DFT results

The (010) surface of PtGe2 [Pnnm] (12.4 Å film) was studied in PBEsol, where its DOS within ~0.2 eV of E<sub>F</sub> equals 0.436 states/eV per atom.
InPb4Te5 [I4/mmm] was studied in PBE, where its DOS within ~0.2 eV of E<sub>F</sub> equals 0.160 states/eV per atom.
a Pd<sub>2</sub>Ni<sub>3</sub>(001) slab [Immm, no. 71] (t<sub>film</sub> = 13.5 Å) was studied in PBEsol, where its DOS within ~0.2 eV of E<sub>F</sub> equals 1.792 states/eV per atom, its spin polarization P close to the Fermi level equals -79.98 % and its maximum local spin moment equals 0.806 Bohr magnetons.
Within PBE, a CuNiAl(100) slab [I4mm, no. 107] (t<sub>film</sub> = 5.9 Å) (remark: doubtful) is found to have a DOS within ~0.2 eV of E<sub>F</sub> of 0.509 states/eV per atom.
a LaTiAl<sub>4</sub>(11-20) slab [P6/mmm, no. 191] (t<sub>film</sub> = 8.9 Å) was studied in r²SCAN, where its DOS within ~0.2 eV of E<sub>F</sub> equals 0.580 states/eV per atom.
Within LDA, an ordered NiGe<sub>0.5</sub>Si<sub>0.5</sub>(110) slab [Pmm2, no. 25] (t<sub>film</sub> = 6.8 Å) is found to have a DOS within ~0.2 eV of E<sub>F</sub> of 0.370 states/eV per atom.
A two-dimensional (2D) nanosheet of nickel hexathiohypodiphosphate [C2/m, no. 12] (1 layer thick) was studied in PBE+D3(BJ) (remark: not the ground state), where its DOS within ~0.2 eV of E<sub>F</sub> equals 0.246 states/eV per atom, its spin polarization P close to the Fermi level equals -5.85 % and its maximum local spin moment equals 1.210 Bohr magnetons.
Within r²SCAN, the (100) surface of ThGeTe [I4/mmm] (6.3 Å film) (remark: doubtful) is found to have a DOS within ~0.2 eV of E<sub>F</sub> of 0.462 states/eV per atom.
Within PBEsol, the (100) surface of TaSiAs [P4/nmm] (7.0 Å film) is found to have a DOS within ~0.2 eV of E<sub>F</sub> of 0.639 states/eV per atom.
Within AM05, an Ag<sub>3</sub>Pd(111) slab [Pm-3m, no. 221] (t<sub>film</sub> = 11.8 Å) (remark: doubtful) is found to have a DOS within ~0.2 eV of E<sub>F</sub> of 0.225 states/eV per atom.
Within rev-vdW-DF2, a MnP-type palladium monogermanide(001) slab [Pnma, no. 62] (t<sub>film</sub> = 9.5 Å) is found to have a DOS within ~0.2 eV of E<sub>F</sub> of 0.512 states/eV per atom.
Within PBEsol, ditantalum silicide [I4/mcm, no. 140] is found to have a DOS within ~0.2 eV of E<sub>F</sub> of 0.557 states/eV per atom.
Within LDA, a PtPdGeSi(010) slab [P2<sub>1</sub>/m, no. 11] (t<sub>film</sub> = 7.2 Å) is found to have a DOS within ~0.2 eV of E<sub>F</sub> of 0.444 states/eV per atom.
The (010) surface of Ta2NbC3 [Immm] (6.7 Å film) was studied in LDA (remark: doubtful), where its DOS within ~0.2 eV of E<sub>F</sub> equals 0.376 states/eV per atom.
a lanthanum aluminum germanide(110) slab [I4<sub>1</sub>md, no. 109] (t<sub>film</sub> = 6.2 Å) was studied in PBE, where its DOS within ~0.2 eV of E<sub>F</sub> equals 0.428 states/eV per atom.
Within PW91, the (010) surface of orthorhombic TiNiSi [Pnma] (5.5 Å film) is found to have a DOS within ~0.2 eV of E<sub>F</sub> of 1.225 states/eV per atom.
NiS [Fm-3m] was studied in LDA, where its DOS within ~0.2 eV of E<sub>F</sub> equals 0.656 states/eV per atom and its ⟨v<sub>F</sub>⟩ equals 6.961 10⁵ m/s.
an YHg(110) slab [Pm-3m, no. 221] (t<sub>film</sub> = 15.6 Å) was studied in LDA (VWN) (remark: doubtful), where its DOS within ~0.2 eV of E<sub>F</sub> equals 1.160 states/eV per atom.
A two-dimensional (2D) nanosheet of 1T-titanium(IV) selenide (2 ML) was studied in PBE, where its DOS within ~0.2 eV of E<sub>F</sub> equals 0.280 states/eV per atom.
Within PBE, a η-AuSn<sub>4</sub>(001) slab [Ccce, no. 68] (t<sub>film</sub> = 6.6 Å) (remark: doubtful) is found to have a DOS within ~0.2 eV of E<sub>F</sub> of 0.424 states/eV per atom.
Within PBE, MnP-type nickel monosilicide [Pnma, no. 62] is found to have a DOS within ~0.2 eV of E<sub>F</sub> of 0.260 states/eV per atom.
Within PBEsol, a TaTiSi<sub>2</sub>(010) slab [Cmmm, no. 65] (t<sub>film</sub> = 11.4 Å) is found to have a DOS within ~0.2 eV of E<sub>F</sub> of 0.617 states/eV per atom.
Within LDA, columbium is found to have a DOS within ~0.2 eV of E<sub>F</sub> of 1.445 states/eV per atom and a ⟨v<sub>F</sub>⟩ of 5.846 10⁵ m/s.
Within optB88-vdW, YGa2 [P6/mmm] is found to have a DOS within ~0.2 eV of E<sub>F</sub> of 0.412 states/eV per atom and a ⟨v<sub>F</sub>⟩ of 6.242 10⁵ m/s.
Within PBE, the (110) surface of L10 NiPd [P4/mmm] (5.8 Å film) is found to have a DOS within ~0.2 eV of E<sub>F</sub> of 1.685 states/eV per atom, a spin polarization P close to the Fermi level of -76.73 % and a maximum local spin moment of 0.904 Bohr magnetons.
A (110) film of NaBi (about 14 Å thick ({100} on the underlying cubic axes), with Cd for the outermost Na) was studied in PBEsol (remark: doubtful), where its DOS within ~0.2 eV of E<sub>F</sub> equals 0.469 states/eV per atom.
Within r²SCAN, L10 NiCu (remark: doubtful) is found to have a DOS within ~0.2 eV of E<sub>F</sub> of 1.099 states/eV per atom.
a ZrTaC<sub>2</sub>(110) slab [P4/mmm, no. 123] (t<sub>film</sub> = 4.6 Å) was studied in PBE, where its DOS within ~0.2 eV of E<sub>F</sub> equals 0.309 states/eV per atom.
Within optB88-vdW, TeSe [P4/mmm, no. 123] is found to have a DOS within ~0.2 eV of E<sub>F</sub> of 0.660 states/eV per atom.
The (100) surface of LaPd2As2 [I4/mmm] (6.5 Å film) was studied in r²SCAN, where its DOS within ~0.2 eV of E<sub>F</sub> equals 0.442 states/eV per atom.
The (110) surface of TiZrC2 [P4/mmm] (6.8 Å film) was studied in PBE, where its DOS within ~0.2 eV of E<sub>F</sub> equals 0.265 states/eV per atom.
Within PBE, a (001) thin film of LiAg<sub>2</sub> (thickness ≈ 14 Å, indexed as {0001} in the underlying hexagonal cell) is found to have a DOS within ~0.2 eV of E<sub>F</sub> of 0.299 states/eV per atom.